First-principles data

At the transition-state theory on HSE06//r²SCAN+rVV10 with r²SCAN+rVV10's prefactor level, a single Sn adatom on bare GaN(10-10) (remark: the same calculation in r2SCAN+rVV10 missed its lab check on barriers; assumes that the spin changes freely along the path) shows a rate per path of hopping in the easiest direction (25 °C) of 1300 s⁻¹, a rate per path of hopping in the easiest direction (100 °C) of 92000 s⁻¹, a rate per path of hopping in the easiest direction (250 °C) of 1.2e+07 s⁻¹ and a rate per path of hopping in the easiest direction (400 °C) of 1.8e+08 s⁻¹.

At the transition-state theory on RPBE with r²SCAN+rVV10's prefactor level, one adsorbed Rh atom on an Mg(0001) substrate (remark: the same calculation in r2SCAN+rVV10 missed its lab check on barriers) shows a rate per path of hopping in the easiest direction (25 °C) of 1.1e+09 s⁻¹, a rate per path of hopping in the easiest direction (100 °C) of 5.4e+09 s⁻¹, a rate per path of hopping in the easiest direction (250 °C) of 3.2e+10 s⁻¹ and a rate per path of hopping in the easiest direction (400 °C) of 8.5e+10 s⁻¹.

At the transition-state theory on PBEsol level, one Pt atom adsorbed on the Rh(111) slab with an applied equibiaxial tensile strain of 1.5% (remark: not checked against measurements) shows a rate per path of hopping in the easiest direction (25 °C) of 1.4e+09 s⁻¹, a rate per path of hopping in the easiest direction (100 °C) of 5.7e+09 s⁻¹, a rate per path of hopping in the easiest direction (250 °C) of 2.8e+10 s⁻¹ and a rate per path of hopping in the easiest direction (400 °C) of 6.7e+10 s⁻¹.

According to transition-state theory on r²SCAN+rVV10, a lone W adatom on the Mg-alloyed Cu(111) surface, with Mg in 25% of top-layer sites (remark: not checked against measurements; functionals disagree on its spin; the added element's arrangement is assumed) has a rate per path of hopping in the easiest direction (25 °C) of 0.0048 s⁻¹, a rate per path of hopping in the easiest direction (100 °C) of 4.3 s⁻¹, a rate per path of hopping in the easiest direction (250 °C) of 10000 s⁻¹ and a rate per path of hopping in the easiest direction (400 °C) of 760000 s⁻¹.

According to transition-state theory on RPBE with PBEsol's prefactor, one adsorbed Pd atom on an Mo(100) substrate (remark: the same calculation in r2SCAN+rVV10 missed its lab check on barriers) has a rate per path of hopping in the easiest direction (25 °C) of 420 s⁻¹, a rate per path of hopping in the easiest direction (100 °C) of 39000 s⁻¹, a rate per path of hopping in the easiest direction (250 °C) of 6.8e+06 s⁻¹ and a rate per path of hopping in the easiest direction (400 °C) of 1.2e+08 s⁻¹.

According to transition-state theory on r²SCAN+rVV10 with rev-vdW-DF2's prefactor, a single In adatom on bare TiN(111), ending in Ti (remark: this method missed its lab check on barriers; the program warned about an electronic state; the slab's magnetism may be an artefact) has a rate per path of hopping in the easiest direction (25 °C) of 7.8e+10 s⁻¹.

At the transition-state theory on PBEsol level, a single Mg adatom on Si(111), with one H on each top Si atom (remark: the same calculation in r2SCAN+rVV10 missed its lab check on barriers; the prefactor is assumed, and may be tenfold off; only a scale, as the barrier is under 3 kT) shows a rate per path of hopping in the easiest direction (25 °C) of 2.1e+12 s⁻¹, a rate per path of hopping in the easiest direction (100 °C) of 3.3e+12 s⁻¹, a rate per path of hopping in the easiest direction (250 °C) of 5.9e+12 s⁻¹ and a rate per path of hopping in the easiest direction (400 °C) of 8.7e+12 s⁻¹.

At the transition-state theory on rev-vdW-DF2 with r²SCAN+rVV10's prefactor level, a single H adatom on a bare TiO2 anatase (101) slab (remark: the same calculation in r2SCAN+rVV10 missed its lab check on barriers) shows a rate per path of hopping in the easiest direction (25 °C) of 3300 s⁻¹, a rate per path of hopping in the easiest direction (100 °C) of 270000 s⁻¹, a rate per path of hopping in the easiest direction (250 °C) of 4.1e+07 s⁻¹ and a rate per path of hopping in the easiest direction (400 °C) of 6.7e+08 s⁻¹.

At the transition-state theory on r²SCAN+rVV10 level, the Ag adatom on single-layer 1T-HfS2 (remark: this method missed its lab check on barriers; may depend on the cell and k-mesh) shows a rate per path of hopping in the easiest direction (25 °C) of 2.9e+09 s⁻¹, a rate per path of hopping in the easiest direction (100 °C) of 1e+10 s⁻¹ and a rate per path of hopping in the easiest direction (250 °C) of 4.2e+10 s⁻¹.

According to transition-state theory on PBEsol, one Co atom adsorbed on the Ti(0001) slab with an applied equibiaxial tensile strain of 3% (remark: not checked against measurements; the adatom is metastable, as it's lower once it enters or rearranges the surface; functionals disagree on its spin) has a rate per path of hopping in the easiest direction (25 °C) of 4e+07 s⁻¹, a rate per path of hopping in the easiest direction (100 °C) of 3.9e+08 s⁻¹, a rate per path of hopping in the easiest direction (250 °C) of 5.2e+09 s⁻¹ and a rate per path of hopping in the easiest direction (400 °C) of 2.2e+10 s⁻¹.

According to transition-state theory on r²SCAN+rVV10, one adsorbed Au atom on an Os(0001) substrate (remark: this method missed its lab check on barriers; only a scale, as the barrier is under 3 kT) has a rate per path of hopping in the easiest direction (250 °C) of 6e+10 s⁻¹ and a rate per path of hopping in the easiest direction (400 °C) of 1.2e+11 s⁻¹.

According to transition-state theory on rev-vdW-DF2 with r²SCAN+rVV10's prefactor, a single Au atom adsorbed on monolayer MoTe2 (remark: the same calculation in r2SCAN+rVV10 missed its lab check on barriers; only a scale, as the barrier is under 3 kT) has a rate per path of hopping in the easiest direction (400 °C) of 1.3e+11 s⁻¹.